Compound  Space group  Case  Theory  Ionization potential (IP) [eV]
GaAlSb2  R3m  (11-20) surface, 4.4 Å film  HSE  5.41
InGaP2  P3m1  (11-20) surface, 8.0 Å film  HSE06@PBE  5.82